Calculated properties

Within r2SCAN+rVV10, CoIn2Se4 [I-42m, #121] is found to have a shear modulus of 19.3 GPa, a Young's modulus of 49.5 GPa, a Poisson ratio of 0.28, a density of 5.37 g/cm³, a hydrostatic bulk modulus of 37.9 GPa and a universal anisotropy index of 1.1.
BaCu4VO(PO4)4 [P4212, #90] was studied in r2SCAN+U, where its shear modulus equals 38.6 GPa, its Young's modulus equals 99.2 GPa, its Poisson ratio equals 0.29, its density equals 4.24 g/cm³, its hydrostatic bulk modulus equals 75.5 GPa and its universal anisotropy index equals 1.2.
Within r2SCAN meta-GGA, Ti2CuSb3 [P-4m2, #115] is found to have a shear modulus of 53.9 GPa, a Young's modulus of 137 GPa, a Poisson ratio of 0.27, a density of 7.35 g/cm³, a hydrostatic bulk modulus of 101 GPa and a universal anisotropy index of 0.44.
Sc2Ni3Ge [P63/mmc, #194] was studied in r2SCAN meta-GGA, where its shear modulus equals 77.3 GPa, its Young's modulus equals 198 GPa, its Poisson ratio equals 0.28, its density equals 6.68 g/cm³, its hydrostatic bulk modulus equals 149 GPa and its universal anisotropy index equals 0.39.